With SevenNet-l3i5 (machine-learned potential), we obtain for a neutral Se self-interstitial ($\mathrm{Se_{i}}$) in RuSeTe [Pmn2$_{1}$] (24-site supercell, all Δμ = 0 relative to the elemental phases) a formation enthalpy of 1.7 eV.
With PBEsol, we obtain for a neutral missing As atom ($\mathrm{v_{As}}$) in InAs (indium arsenide) (in the indium-rich limit, using a cell of 32 atoms) a formation enthalpy of 2.2 eV.
With PBE, we obtain for a neutral Sb-on-Ga antisite defect ($\mathrm{Sb_{Ga}}$) in In$_{2}$GaAlSb$_{4}$ (indium gallium aluminum antimonide) [P3m1] (32-site supercell, all Δμ = 0 relative to the elemental phases) a formation enthalpy of 1.3 eV.
Calculations on a neutral Nb vacancy in Nb3CN2 [R32] (24-atom cell, from the pure elements) with LDA yield a formation enthalpy of 4.7 eV.